{"compound": "AuBiW2O8", "space_group": "P-1", "method": "DFT (r2SCAN)", "calculated E_g^dir [eV]": 2.343}
{"compound": "ordered CsGeBr0.5Cl2.5", "space_group": "Cm", "method": "DFT-PBEsol", "effective mass of electrons [mₑ]": 0.85}